First-principles data

[HSE06 on r2SCAN geometries] In-Ga-O in the amorphous phase (In:Ga at. ratio 1:1), In atom (bonded to 6 O; 3.14 Å from the defect) at interstitial H (charge -1; as a hydroxyl; nearest metals Ga at 2.5 Å, In at 2.7 Å, Ga at 2.8 Å, In at 3.1 Å and Ga at 3.3 Å) (remark: such values missed their lab check, which had only other elements; a learned potential made the glass; it may ionize in a larger cell; metals trap two of the electrons, and in HSE06 such forms are almost never as stable as charge +1; includes a lasting rearrangement of the glass): QCC C_Q for In-115 = 254 MHz
[HSE06 on r2SCAN geometries] In-Ga-O in the amorphous phase (In:Ga at. ratio 3:1), In atom (bonded to 6 O; 2.59 Å from the defect) at interstitial H (charge -1; as a hydroxyl; nearest metals Ga at 2.5 Å, Ga at 2.5 Å, In at 2.5 Å, In at 2.6 Å and In at 2.7 Å) (remark: such values missed their lab check, which had only other elements; a learned potential made the glass; metals trap two of the electrons, and in HSE06 such forms are almost never as stable as charge +1): QCC C_Q for In-115 = -207 MHz
[HSE06 on r2SCAN geometries] low-density amorphous InGaZnO4 (5.53 g/cm³), In atom (bonded to 5 O; to 6 O without the defect; 2.58 Å from the defect) at an O vacancy holding one H (charge +1; as H on metal; the missing O was bonded to 2 In, 1 Ga and 1 Zn; nearest metals Ga at 1.7 Å, Zn at 2.0 Å, In at 2.6 Å, In at 2.9 Å and Ga at 3.2 Å) (remark: such values missed their lab check, which had only other elements; a learned potential made the glass): QCC C_Q for In-115 = 182 MHz
[LAK on r2SCAN geometries] amorphous oxide with a metal composition of In:Ga:Zn = 3:2:1, In atom (bonded to 6 O; 3.27 Å from the defect) at interstitial H (charge -1; as H on metal; nearest metals Ga at 1.8 Å, In at 2.0 Å, Zn at 2.4 Å, In at 2.5 Å and Ga at 2.8 Å) (remark: such values missed their lab check, which had only other elements; a learned potential made the glass; usually not the lowest form at this charge; includes a lasting rearrangement of the glass): QCC C_Q for In-115 = 261 MHz